Computed values

crystal & space group & method & result \\
\hline
rhombohedral Rb$_{5}$AuBi$_{2}$ & R$\bar{3}$m & r2SCAN+rVV10 & number of electrons in occupied 4p states per Rb atom 6.0; occupied Rb 4p band center relative to the valence band maximum -12.44 eV; number of electrons in occupied 5d states per Au atom 9.8; occupied Au 5d band center relative to the valence band maximum -3.63 eV; number of electrons in occupied 6s states per Bi atom 1.8; occupied Bi 6s band center relative to the valence band maximum -9.65 eV \\
Rb3SmP2S8 & P21 & r2SCAN+rVV10 & number of electrons in occupied 4p states per Rb atom 6.0; occupied Rb 4p band center relative to the valence band maximum -10.23 eV; number of electrons in occupied 5d states per Sm atom 1.8; number of electrons in occupied 3p states per P atom 2.8; number of electrons in occupied 3p states per S atom 4.7; occupied S 3p band center relative to the valence band maximum -2.23 eV \\